Calculated properties

With r2SCAN+rVV10, we obtain for tetragonal LaMn2SnBi5 in P4/nmm, no. 129 a ρ of 9.09 g/cm^3, an E_hull (compound itself excluded from the hull) of 87 meV atom⁻¹, a cohesive energy of the solid of 3.28 eV per atom and a density of states at the Fermi level of 0.32 per eV per atom.
With r2SCAN+U, we obtain for monoclinic Sr2BiFeO6 in P21/c, no. 14 a formation energy per atom of -2.19 eV per atom.
Calculations on BaSc2Se4 in P2/m with r²SCAN yield a formation energy per atom of -2.08 eV per atom.
With r²SCAN, we obtain for CuAl2-type Cr2B a magnetic moment per atom of 0.00 μ_B/atom.
Calculations on VMo2O5 in P-1 with r2SCAN+U yield a mean atomic volume of 11.6 Å³/atom.
Calculations on monoclinic Cs2NiCoO4 in C2, no. 5 with r2SCAN+U yield a K_0 of 55 GPa.
Calculations on MgRu2Sb in Fm-3m with r2SCAN+rVV10 yield a magnetic moment per atom of 0.00 μ_B/atom.
With r²SCAN, we obtain for tetragonal Ti4N5 in I4/m, no. 87 a K_0 of 237 GPa.
Calculations on Na6BaI8 in Fm-3m with r²SCAN yield a ρ of 3.82 g/cm^3, an E_hull (compound itself excluded from the hull) of 30 meV atom⁻¹ and a cohesive energy of the solid of 2.81 eV per atom.
Calculations on orthorhombic NaInSnO4 in Pmc21, no. 26 with HSE yield a formation energy per atom of -1.70 eV per atom.
Calculations on orthorhombic BaMnSc2S5 in Pnma, no. 62 with r²SCAN yield a ρ of 3.65 g/cm^3, an E_hull (compound itself excluded from the hull) of 53 meV atom⁻¹ and a cohesive energy of the solid of 5.12 eV per atom.
Calculations on tetragonal Fe4Co in I4/mmm, no. 139 with r²SCAN yield a spin-spiral energy gain over the lowest collinear state of 0.0 meV per magnetic atom, a share of the cost of twisting the spins removed by exchange frustration of 35 %, an angular deviation δθ from collinearity for the nearest twisted spin pair in the magnetic spiral of 0.00 degrees and a spin-spiral twist rate q of 0 ° per nm.
With r²SCAN, we obtain for monoclinic Co2Zr2TaN5 in Pc, no. 7 a formation energy per atom of -0.98 eV per atom.
With r²SCAN, we obtain for hexagonal CsTi3Te3 in P63/m, no. 176 a K_0 of 20 GPa.
Calculations on triclinic CuAl3O5 in P-1, no. 2 with r²SCAN yield a mean atomic volume of 9.3 Å³/atom.
Calculations on NbCr2GaC2 in P63/mmc with r²SCAN yield a mean atomic volume of 11.8 Å³/atom.
Calculations on Na2AuAs in Cmcm with AFQMC on cohesion (with the RPA's size correction) yield an atomisation energy per atom calculated with AFQMC of 2.70 eV per atom and a relative correlation contribution to the cohesive energy of 53 %.
Calculations on orthorhombic CsCuFe2Se3S in Imm2, no. 44 with r²SCAN yield a shear modulus μ of 22 GPa and an E of 58 GPa.
With r²SCAN, we obtain for Au2AgGa in P-4m2 a magnetic moment per atom of 0.00 μ_B/atom.
Calculations on tetragonal LaCoSi in P4/nmm, no. 129 with r²SCAN yield a K_0 of 50 GPa.
With HSE, we obtain for Be6Al2O9 in P-31m a ρ of 3.30 g/cm^3 and an E_hull (compound itself excluded from the hull) of 60 meV atom⁻¹.
Calculations on trigonal Fe2(P2O7)Cl2 in P-3, no. 147 with r²SCAN yield a calculated smallest valence-to-conduction band separation at the same k-point of 2.53 eV.
Calculations on CaSn(CO3)2 in P21/c with r²SCAN yield a calculated smallest valence-to-conduction band separation at the same k-point of 3.79 eV.
With r²SCAN, we obtain for orthorhombic NaRh2NbO6 in Pnma, no. 62 a ρ of 6.10 g/cm^3, an E_hull (compound itself excluded from the hull) of 31 meV atom⁻¹ and a cohesive energy of the solid of 5.33 eV per atom.
Calculations on Ba2PtSiO6 in Ima2 with PET-MAD, harmonic, on a structure that the potential relaxed and DFT didn't yield a MLIP-predicted lowest ω_opt(Γ) (< 0 if imaginary) of 68 cm⁻¹, a highest zone-centre mode wavenumber from an ML force field neglecting LO/TO splitting of 954 cm⁻¹, a phonon ω_min over cell-doubling q (ML potential, < 0 if imaginary) of 28 cm⁻¹, a largest imaginary phonon frequency from a machine-learning potential (given as negative, 0 if none) of 0 cm⁻¹, a phonon ω_max (MLIP) of 987 cm⁻¹ and a ⟨ω_ph⟩ (ML potential) of 365 cm⁻¹.
Calculations on RbNaZn2Se3 in P212121 (no spin) with r²SCAN yield a ρ of 4.29 g/cm^3 and a cohesive energy of the solid of 2.82 eV per atom.
Calculations on a (3 1 2) slab of tetragonal MnGe2 in I4/mcm, no. 140 with r²SCAN yield a WF of 4.17 eV.
Calculations on orthorhombic YMnC2 in Amm2, no. 38 with GGA-PBEsol yield a largest site-resolved magnetic moment of 1.36 μ_B, a spontaneous magnetization of 0.00 T, a magnitude of the spin polarisation P at the Fermi energy of 0.00 % and an energy of the lowest non-ferromagnetic order relative to the ferromagnetic state of -49 meV per magnetic atom.
With HSE, we obtain for cubic CaZrF6 in Fm-3m a calculated band gap E_g of 9.25 eV.
Calculations on tetragonal MgIr2Zn5 in I4mm, no. 107 with r²SCAN yield a K_0 of 151 GPa.
Calculations on orthorhombic K2Fe2TiO6 in C2221, no. 20 with r²SCAN yield a magnetic moment per atom of 0.00 μ_B/atom.
With r²SCAN, we obtain for Fe2W2O9 in R-3c a ρ of 7.35 g/cm^3, an E_hull (compound itself excluded from the hull) of 71 meV atom⁻¹ and a cohesive energy of the solid of 5.91 eV per atom.